Task: estimate the r2SCAN+rVV10 result for a surface Mo atom (bonded to 2 O and 10 Mo, and to S of the adsorbate; 1.0 Å below the adsorbate-free surface's top heavy atom) beside intact adsorbed EtSH on Mo(110)-(2×1)-O (θ = 1/2, 3-fold hollow sites) (θ = 0.89 nm⁻²) (remark: at best metastable, as a reacted form is lower).
Answer: shortest bond length Mo-O 2.05 Å, longest bond length Mo-O 2.11 Å, shortest bond length Mo-Mo 2.64 Å, longest bond length Mo-Mo 3.21 Å and bond length Mo-S (to the adsorbate) 2.47 Å

Task: estimate the r2SCAN+rVV10 result for a Mo atom (in ClMoO2; bonded to 2 O and Cl, and to 2 O of the surface) of the adsorbed product of the step MoO2Cl2 → MoO2Cl* + Cl* on clean wurtzite ZnO(10-10) (θ = 0.75 nm⁻²) (remark: the product may have lower forms).
Answer: shortest bond length Mo-O 1.66 Å, longest bond length Mo-O 1.75 Å, bond length Mo-Cl 2.46 Å, shortest bond length Mo-O (to the surface) 1.96 Å, longest bond length Mo-O (to the surface) 2.10 Å and height above the adsorbate-free surface's top heavy atom 1.4 Å

Task: estimate the r2SCAN+rVV10 result for a Mo atom (bonded to 2 O and 2 Cl, and to F of the surface) of intact adsorbed MoO2Cl2 on monoclinic HfO2 (-111) surface after fluorination (18.3 × 10¹⁴ F atoms/cm²) (θ = 0.76 nm⁻²) (remark: the surface is metastable, as it has a lower form; a bond of the surface opens).
Answer: shortest bond length Mo-O 1.66 Å, longest bond length Mo-O 1.75 Å, shortest bond length Mo-Cl 2.22 Å, longest bond length Mo-Cl 2.24 Å, bond length Mo-F (to the surface) 2.34 Å and height above the adsorbate-free surface's top heavy atom 1.3 Å

Task: estimate the r2SCAN+rVV10 result for a Mo atom (in ClMoO2; bonded to 2 O and Cl, and to 3 O of the surface) of the adsorbed product of the step O-H* + MoO2Cl2 → O-MoO2Cl* + HCl on (0001) surface of 4H-SiC with every top-layer Si atom terminated by a single OH (θ = 1.02 nm⁻²) (remark: an idealized termination; the product may have lower forms).
Answer: shortest bond length Mo-O 1.68 Å, longest bond length Mo-O 1.69 Å, bond length Mo-Cl 2.34 Å, shortest bond length Mo-O (to the surface) 1.92 Å, longest bond length Mo-O (to the surface) 2.51 Å and height above the adsorbate-free surface's top heavy atom 1.5 Å

Q: What does r2SCAN+rVV10 give for a Mo atom (in MoO2; bonded to 2 O, and to 2 Ru of the surface) of the adsorbed product of the step MoO2Cl* → MoO2* + Cl* (earlier: MoO2Cl2 dissociates at its bond to Cl) on clean (0001) surface of ruthenium (θ = 0.99 nm⁻²) (remark: the product may have lower forms)?
A: The shortest bond length Mo-O is 1.70 Å, the longest bond length Mo-O is 1.81 Å, the shortest bond length Mo-Ru (to the surface) is 2.50 Å, the longest bond length Mo-Ru (to the surface) is 2.52 Å and the height above the adsorbate-free surface's top heavy atom is 2.0 Å.

Q: What does r2SCAN+rVV10 give for a Mo atom (in ClMoO2; bonded to 2 O and Cl, and to 2 Co of the surface) of reacted MoO2Cl2 (split into ClMoO2 (on Co) and Cl (on Co)) on bare Co(0001) (coverage 1.19 per nm²) (remark: other products may be lower)?
A: The shortest bond length Mo-O is 1.68 Å, the longest bond length Mo-O is 1.88 Å, the bond length Mo-Cl is 2.33 Å, the shortest bond length Mo-Co (to the surface) is 2.32 Å, the longest bond length Mo-Co (to the surface) is 3.05 Å and the height above the adsorbate-free surface's top heavy atom is 2.1 Å.

Q: What does r2SCAN+rVV10 give for a Mo atom (bonded to 2 O and 2 Cl, and to 2 W of the surface) of intact adsorbed MoO2Cl2 on clean (110) surface of tungsten (θ = 0.88 nm⁻²) (remark: partly dissociated, with a bond stretched by over 18%; at best metastable, as a reacted form is lower)?
A: The shortest bond length Mo-O is 2.02 Å, the longest bond length Mo-O is 2.11 Å, the shortest bond length Mo-Cl is 2.30 Å, the longest bond length Mo-Cl is 2.63 Å, the shortest bond length Mo-W (to the surface) is 2.36 Å and the longest bond length Mo-W (to the surface) is 2.70 Å.

Q: What does r2SCAN+rVV10 give for a Mo atom (in ClMoO2; bonded to 2 O and Cl, and to 3 O of the surface) of the adsorbed product of the step O-H* + MoO2Cl2 → O-MoO2Cl* + HCl on hydroxylated monoclinic ZrO2(001) surface (7.5 bridging OH/nm²) (θ = 0.93 nm⁻²) (remark: the product may have lower forms)?
A: The shortest bond length Mo-O is 1.69 Å, the longest bond length Mo-O is 1.75 Å, the bond length Mo-Cl is 2.39 Å, the shortest bond length Mo-O (to the surface) is 1.97 Å, the longest bond length Mo-O (to the surface) is 2.22 Å and the height above the adsorbate-free surface's top heavy atom is 0.9 Å.